Calculated properties

| compound | space group | theory | result |
|---|---|---|---|
| ScRuRhAl | Pmmm | r2SCAN | average QTAIM atomic volume of Sc 9.2 Å³; average QTAIM atomic volume of Ru 21.5 Å³; average QTAIM atomic volume of Rh 21.1 Å³; average QTAIM atomic volume of Al 7.0 Å³ |
| SnBr2 | P6_3/m | r²SCAN+rVV10 | average QTAIM atomic volume of Sn 24.3 Å³; average QTAIM atomic volume of Br 34.3 Å³ |
| Na6CdBr2Cl6 | Fm-3m | r²SCAN+rVV10 | average QTAIM atomic volume of Na 9.2 Å³; average QTAIM atomic volume of Cd 15.9 Å³; average QTAIM atomic volume of Br 39.5 Å³; average QTAIM atomic volume of Cl 34.6 Å³ |
| MgAu2Zn2Ga2 | C2/m | r2SCAN | average QTAIM atomic volume of Mg 5.9 Å³; average QTAIM atomic volume of Au 25.4 Å³; average QTAIM atomic volume of Zn 14.8 Å³; average QTAIM atomic volume of Ga 17.1 Å³ |